Q: What does rev-vdW-DF2 give for CH3CH2CH2CH2* → CH3CH2CH2CH* + H* on Ru(10-11) (remark: not checked against measurements)?
A: The surface reaction energy ΔE, each adsorbate in its own cell is -0.43 eV.

Task: estimate the r²SCAN+rVV10 result for the etch step (*Si)SiF3 + F(g) → *Si• + SiF4(g) (F• breaking the last Si-Si back bond; once the site has reacted with 2 F2) on Si(110) with one F on each top Si atom (A = 1.25 nm² per surface cell) (remark: not checked against measurements).
Answer: E_rxn, isolated reactants to isolated products -5.24 eV, energy change from the separated reactants to the products as adsorbed, desorption not included -5.61 eV and energy to desorb the gaseous product 0.37 eV

Task: estimate the rev-vdW-DF2 result for the reaction Ni(CH2CHCH2)(Cp)* → Ni(cyclo[CCHCHCHCH])(CH2CHCH2)* + H* on Ni-terminated δ-Ni2Si(100) (axes b < a < c) (remark: this method puts whole depositions too far uphill).
Answer: surface reaction energy ΔE, each adsorbate in its own cell 0.17 eV

Task: estimate the optB88-vdW//r²SCAN+rVV10 result for the reaction [C4H7O2]* + Hf(NMe2)4 → NMe2* + [C4H7O2]Hf(NMe2)3 (Hf(NMe2)4 = tetrakis(dimethylamido)hafnium) at a full inhibitor layer of butanoic acid (bound by nPrCOOH + OH* → C4H7O2* + H2O; 3.4 per nm²) on amorphous SiO2 with 4.1 OH/nm² (slab cell with a surface area of 1.45 nm²) (remark: not checked against measurements; one patch of a glass that a learned potential made; the separated products may be too high; the slab has a lower form).
Answer: ΔE, separated reactants → separated products -0.15 eV

Q: What does r²SCAN+rVV10 give for the reaction GeH2(g) → GeH2* (addition to dangling bonds; the Ge atom bridges the two sites) at two bonded surface atoms (bare Ge and bare Ge) on otherwise H-saturated Si(110) (lateral cell area of 1.25 nm²) (remark: not checked against measurements)?
A: The reaction energy ΔE, separated reactants → product is -2.40 eV.

Q: What does rev-vdW-DF2 give for the reaction Al(CH3)2(Cp)* → Al(CH3)(Cp)* + CH3* on Al-terminated Al3Ta(110) (remark: this method puts whole depositions too far uphill)?
A: The surface reaction energy ΔE, each adsorbate in its own cell is 0.24 eV.

Q: What does RPBE//rev-vdW-DF2 give for splitting of chemisorbed COOH into adsorbed CO2 and a hydrogen adatom on Si-terminated MoSi2(112) with the tetragonal structure (remark: not checked against measurements)?
A: The surface reaction energy ΔE, each adsorbate in its own cell is -0.83 eV.

Task: estimate the r²SCAN+rVV10//rev-vdW-DF2 result for the dissociation step Al(N(CH3)2)2F(ad) → Al(N(CH3)2)2(ad) + F(ad) on the Al/Rh-terminated RhAl(110) slab (remark: this method puts whole depositions too far uphill).
Answer: surface reaction energy ΔE, each adsorbate in its own cell 0.88 eV

Task: estimate the optB88-vdW//r²SCAN+rVV10 result for the reaction SiMe3(NHSiMe3) → hmds* + H* (by N-H scission, opening one of the surface's Si-N bonds; SiMe3(NHSiMe3) = hexamethyldisilazane) on amorphous Si3N4 with surface densities of 4.3 NH2 and 4.3 NH per nm² (slab cell with a surface area of 1.16 nm²) (remark: not checked against measurements; its edge-sharing tetrahedra may be unusually reactive; one patch of a glass that a learned potential made; the slab has a lower form).
Answer: reaction energy before product desorption, relative to the separated reactants, with the surface annealed -0.22 eV

Q: What does RPBE//r²SCAN+rVV10 give for the reaction O-H* + Al(OiPr)3 → O-Al(OiPr)2* + iPrOH (first ligand exchange) on hydroxylated alpha-Al2O3 (0001) surface with 15.3 bridging OH groups per square nanometre (lateral cell area of 1.37 nm²) (remark: not checked against measurements; other bonds change too)?
A: The energy of reaction between isolated reactants and isolated products is -0.48 eV.

Task: estimate the RPBE//r²SCAN+rVV10 result for the reaction Mo(NMe2)4 → C8H23MoN4* + H* (by C-H scission; Mo(NMe2)4 = tetrakis(dimethylamido)molybdenum) on Mo(110) (clean surface) (slab cell with a surface area of 1.12 nm²) (remark: not checked against measurements; other bonds change too).
Answer: reaction energy before product desorption, relative to the separated reactants, with the surface annealed -1.47 eV

Task: estimate the rev-vdW-DF2 result for H atom transfer from adsorbed CH3CHO to the Al-terminated RuAl(100) surface, leaving CH3CO* (remark: not checked against measurements).
Answer: surface reaction energy ΔE, each adsorbate in its own cell 0.38 eV

Q: What does optB88-vdW//rev-vdW-DF2 give for the reaction CH3I* → CH3* + I* on Si-terminated NbSi2(10-12) (remark: not checked against measurements)?
A: The surface reaction energy ΔE, each adsorbate in its own cell is -1.71 eV.

Task: estimate the optB88-vdW//rev-vdW-DF2 result for Rh(CH2CHCH2)2* → Rh(CH2CHCH2)(CH2CHCH)* + H* on Rh(211) (remark: this method puts whole depositions too far uphill).
Answer: surface reaction energy ΔE, each adsorbate in its own cell -0.12 eV

Task: estimate the r²SCAN+rVV10//rev-vdW-DF2 result for the reaction CH2NC* → CHNC* + H* on Co(0001) (remark: not checked against measurements).
Answer: surface reaction energy ΔE, each adsorbate in its own cell -0.02 eV

Q: What does optB88-vdW//r²SCAN+rVV10 give for the reaction Mo(CO)6 → Mo(CO)5* + CO* at a full inhibitor layer of bis(dimethylamino)dimethylsilane (bound by SiMe2(NMe2)2 → SiC4H12N* + C2H6N*; 1.3 per nm²), less one molecule per cell, on W(110) (clean surface) (slab cell with a surface area of 1.48 nm²) (remark: not checked against measurements)?
A: The reaction energy to the adsorbed products, relative to the separated reactants is -4.73 eV.